Simulation summary

Within MACE-MPA-0 (machine-learned potential), the Ta-Cu-Co-Al compound Ta₂CuCo₃Al₃ (space group Amm2, #38) is found to have a G_VRH of 61.74 GPa, a Hill Young's modulus E_H of 165.6 GPa, a highest Γ-point phonon frequency of the simulation cell of 329.3 cm^-1, a polycrystalline Poisson's ratio ν (Hill average) of 0.341, a longitudinal wave velocity of the polycrystalline aggregate of 5.264 km s⁻¹ and a transverse wave speed c_T in a polycrystalline solid of 2.584 km s⁻¹. The point defect Lu_La (next to 1 Sn and 5 Te) in lanthanum tin telluride La₅SnTe₄ (space group I4/m, #87) (1 out of 15) was studied in HSE, where its D(E) averaged from about 0.4 eV below to about 0.4 eV above E_F equals 0.432 states/eV per atom. Within GGA-PBEsol, the neutral point defect As_Cd in cesium strontium cadmium arsenide Cs₂SrCdAs₂ (space group P4̄m2, #115) (pure-element reservoirs, 48-atom supercell) is found to have a formation energy E_f of 1.1 eV. The (112̄0) surface of barium nickel oxide BaNiO₃ (space group P6₃mc, #186) (5.6 Å thick) was studied in HSE12, where its electron affinity (EA) equals 2.9 eV. Within r²SCAN, the neutral point defect V_Sr in Sr-Mg-Pd compound SrMg₂Pd (space group Cmcm, #63) (cell size N_atoms = 32) is found to have a mean outward displacement of first-shell atoms from the defect site of -0.043 angstrom and a greatest distance moved by any host atom of 0.164 angstrom. the La-Ag compound LaAg₅ (space group P6/mmm, #191) was studied in r²SCAN, where its lattice parameter a equals 5.602 angstrom and its lattice constant c equals 4.690 angstrom. Within r2SCAN+D3(BJ)-ATM, the neutral point defect Si_Pd in hafnium palladium silicide HfPdSi (space group Pnma, #62) (pure-element reservoirs, 24-atom supercell) is found to have a formation energy E_f of 2.0 eV. Cd8SSeTe6 (space group Cm) was studied in HSE, where its calculated largest gap near E_F equals 1.113 eV and its calculated HOMO-LUMO gap equals 1.113 eV. Cu substituting for Ni in half-Heusler NiMnSb (space group F-43m) (1 in 8) was studied in GGA-PBEsol, where its D(E) averaged from about 0.4 eV below to about 0.4 eV above E_F equals 0.312 states/eV per atom, its DOS spin polarization near E_F equals 48.87 %, its total spin magnetic moment of the cell equals 32.99 μ_B and its largest single-site spin moment (m_max) equals 3.713 μ_B. Within GGA-PBEsol, the (100) surface of hafnium titanium nitride HfTiN₂ (space group C2/m, #12) (13.9 Å thick) is found to have a specific surface energy of 2.9 J m-2. Within HSE, the magnesium cadmium zinc sulfide MgCdZnS₃ (space group Imm2, #44) is found to have a heat of formation of -1.1 eV/atom. The point defect Li_Zn in La-Pd-Zn compound LaPdZn (space group Pnma, #62) (1 out of 8) was studied in r²SCAN, where its D(E) averaged from about 0.4 eV below to about 0.4 eV above E_F equals 0.635 states/eV per atom. Within LDA, the (010) surface of CuNi3Sn2Sb (space group Cm) (9.9 Å film) is found to have a D(E) averaged from about 0.2 eV below to about 0.2 eV above E_F of 0.612 states/eV per atom. CaMgGe₄O₁₀ (space group Pmc2₁, #26) was studied in rigid-ion Morse (force field), where its compression modulus equals 168 GPa. The point defect N_P in MgGeP₂ (space group I4̄2d, #122) (1 out of 16) was studied in mBEEF, where its calculated largest gap near E_F equals 1.753 eV and its calculated HOMO-LUMO gap equals 1.753 eV. In experiments on undoped MgGeP2 (sphalerite, F-43m), the band gap is 2.0 eV. Within PBEsol+SOC, the Pu-Ni-Ga compound PuNiGa (space group P31m, #157) (remark: not the ground state) is found to have a D(E) averaged from about 0.4 eV below to about 0.4 eV above E_F of 1.836 states/eV per atom, a largest single-site spin moment (m_max) of 4.421 μ_B and a magnitude of the largest atomic orbital magnetic moment of 2.720 μ_B. Within GGA-PBEsol, the point defect Cl_O (site 2 of 3) in BaHfAs₂O₈ (space group C2/m, #12) (1 out of 24) is found to have a total spin magnetic moment of the cell of 1 μ_B and a largest single-site spin moment (m_max) of 0.225 μ_B. The (112̄0) surface of sodium silver cadmium selenide NaAgCdSe₂ (space group P3m1, #156) (8.7 Å thick) was studied in HSE, where its electron affinity (EA) equals 3.5 eV. Within GGA-PBEsol, the point defect Ce_Sr in strontium tin oxide SrSnO₃ (space group Imma, #74) (25% Ce substitution) (remark: doubtful: the moment doesn't fit the electron count, so bands are partly filled on this k-mesh) is found to have a total spin magnetic moment of the cell of 1.039 μ_B and a largest single-site spin moment (m_max) of 0.914 μ_B. Within r²SCAN, the (110) surface of Y2CuO4 (space group Cmce) (4.9 Å film) is found to have a specific surface energy of 1.8 J m-2. Within r²SCAN, MgCu2GeTe4 (space group I-42m) is found to have a lattice parameter a of 6.167 angstrom and a lattice constant c of 11.96 angstrom. Within PBEsol+DMFT, Si substituting for Al in Sr2FeAlO6 (space group P4/mmm) (1 in 4) is found to have a largest long-lived d-shell local moment in the paramagnetic state of 3.125 μ_B and a maximum instantaneous local moment of a d shell of 3.361 μ_B. Mg3Y3ZnSi2 (space group P-62m) was studied in r2SCAN+SOC, where its D(E) averaged from about 0.4 eV below to about 0.4 eV above E_F equals 0.421 states/eV per atom. The point defect Cd_Au in La-Au-Zn-Al compound LaAu₂ZnAl₂ (space group C2/m, #12) (1 out of 8) was studied in GAM, where its D(E) averaged from about 0.4 eV below to about 0.4 eV above E_F equals 0.510 states/eV per atom.